rock-salt TaC in Fm-3m, -3.6% biaxial strain in the (111) plane, other dimensions held | HSE12 | density of states N(E) averaged over approximately E$_{F}$ ± 0.2 eV 0.223 states/eV per atom | mean Fermi velocity ⟨v$_{F}$⟩ 13.04 10⁵ m/s | strain energy 82.58 meV/atom | average in-plane stress (tensile positive) -36.30 GPa
hexagonal CuSrSb in P6$_{3}$/mmc, #194 | DFT-LDA | density of states N(E) averaged over approximately E$_{F}$ ± 0.2 eV 0.164 states/eV per atom
cubic TiNaCs$_{2}$Cl$_{6}$ in Fm$\bar{3}$m, #225, at 1.5 GPa | r²SCAN (remark: doubtful: the average over energy may be far from the value at the Fermi level itself, and can even change the other way) | density of states N(E) averaged over approximately E$_{F}$ ± 0.2 eV 0.747 states/eV per atom
tetragonal PtCoFeMn in I$\bar{4}$m2, #119, on the lattice of MnFeCoNi | DFT-LDA | density of states N(E) averaged over approximately E$_{F}$ ± 0.2 eV 1.492 states/eV per atom | mean Fermi velocity ⟨v$_{F}$⟩ 2.930 10⁵ m/s | spin polarization near the Fermi level 3.11 % | largest local magnetic moment (spin contribution) 0.749 μ_B
rhombohedral MnKBr$_{6}$ in R$\bar{3}$, #148 | GGA-PBEsol | density of states N(E) averaged over approximately E$_{F}$ ± 0.2 eV 0.903 states/eV per atom | spin polarization near the Fermi level -0.76 % | largest local magnetic moment (spin contribution) 2.897 μ_B
hexagonal SnPbCu$_{2}$La$_{2}$ in P$\bar{6}$m2, #187, +0.8% biaxial strain in the (0001) plane | r²SCAN | density of states N(E) averaged over approximately E$_{F}$ ± 0.2 eV 0.226 states/eV per atom | strain energy 1.391 meV/atom | average in-plane stress (tensile positive) 1.177 GPa
monoclinic NiZr$_{4}$Si$_{4}$ in C2/m, #12 | HSE | density of states N(E) averaged over approximately E$_{F}$ ± 0.2 eV 0.414 states/eV per atom
orthorhombic Al$_{4}$NiPt$_{2}$Ru in Cmmm, #65, +2% biaxial strain in the (010) plane | DFT-LDA | density of states N(E) averaged over approximately E$_{F}$ ± 0.2 eV 0.458 states/eV per atom
trigonal HfW$_{2}$S$_{2}$Se$_{2}$Te$_{2}$ in P3m1, #156 | HSE06+D3(BJ) | density of states N(E) averaged over approximately E$_{F}$ ± 0.2 eV 0.270 states/eV per atom
tetragonal PtIrCo$_{4}$Ti$_{2}$ in P4/mmm, #123 | r²SCAN-L | density of states N(E) averaged over approximately E$_{F}$ ± 0.2 eV 0.949 states/eV per atom
ZrPt6Cu in P4/mmm | HSE | density of states N(E) averaged over approximately E$_{F}$ ± 0.2 eV 0.607 states/eV per atom
cubic Cu$_{3}$Mg$_{3}$Sb$_{4}$ in P$\bar{4}$3m, #215 | GGA-PBEsol | density of states N(E) averaged over approximately E$_{F}$ ± 0.2 eV 0.379 states/eV per atom
orthorhombic Pt$_{6}$Pd$_{2}$Ru in Immm, #71 | r²SCAN (remark: doubtful: the run may have ended in a false, metastable or unconverged electronic or spin state) | density of states N(E) averaged over approximately E$_{F}$ ± 0.2 eV 1.858 states/eV per atom | largest local magnetic moment (spin contribution) 0.000 μ_B
Nb2V2C3N in R-3m | HSE | density of states N(E) averaged over approximately E$_{F}$ ± 0.2 eV 0.276 states/eV per atom | G$_{VRH}$ 194.5 GPa | VRH-averaged elastic modulus E 487.8 GPa | elastic constant C$_{11}$ 598.3 GPa | elastic constant C$_{12}$ 187.7 GPa | elastic constant C$_{13}$ 205.8 GPa
Sc4IrAu2Zn in R-3m | r²SCAN+SOC | density of states N(E) averaged over approximately E$_{F}$ ± 0.2 eV 0.633 states/eV per atom
CuZnGa2 in Cmcm | DFT-LDA | density of states N(E) averaged over approximately E$_{F}$ ± 0.2 eV 0.256 states/eV per atom
trigonal GaIn$_{2}$La$_{3}$ in P$\bar{3}$m1, #164, -0.8% biaxial strain in the (11-20) plane | GGA-PBEsol | density of states N(E) averaged over approximately E$_{F}$ ± 0.2 eV 0.611 states/eV per atom | strain energy 1.366 meV/atom | average in-plane stress (tensile positive) -0.936 GPa
orthorhombic Al$_{6}$W$_{2}$Ti in C222, #21, at 6 GPa | TM | density of states N(E) averaged over approximately E$_{F}$ ± 0.2 eV 0.758 states/eV per atom
Hf$_{2}$CS MAX phase | DFT-LDA | density of states N(E) averaged over approximately E$_{F}$ ± 0.2 eV 0.172 states/eV per atom
L12 Pd$_{3}$Fe, at 2.5 GPa | r²SCAN+SOC | density of states N(E) averaged over approximately E$_{F}$ ± 0.2 eV 0.595 states/eV per atom | largest local magnetic moment (spin contribution) 3.492 μ_B | highest atom-resolved orbital moment m$_{L}$ in absolute value 0.060 μ_B [experimental value: Pd3Fe (Cu3Au (L1_2) type, ordered, Pm-3m) at ambient pressure: ordered moment 3 μB (for Fe, extrapolated to 0 K, neutron diffraction and magnetization)]
tetragonal CoCu$_{2}$GeTe$_{4}$ in I$\bar{4}$2m, #121 | GGA-PBEsol (remark: not the ground state) | density of states N(E) averaged over approximately E$_{F}$ ± 0.2 eV 0.661 states/eV per atom | spin polarization near the Fermi level -25.72 % | largest local magnetic moment (spin contribution) 1.250 μ_B
hexagonal Al$_{2}$InC in P6$_{3}$/mmc, #194 | HSEsol | density of states N(E) averaged over approximately E$_{F}$ ± 0.2 eV 0.116 states/eV per atom
orthorhombic PbGeAs$_{2}$ in Fdd2, #43 | HSE | density of states N(E) averaged over approximately E$_{F}$ ± 0.2 eV 0.298 states/eV per atom
cubic Cu$_{2}$Ta in Fd$\bar{3}$m, #227 | OFR2 | density of states N(E) averaged over approximately E$_{F}$ ± 0.2 eV 1.773 states/eV per atom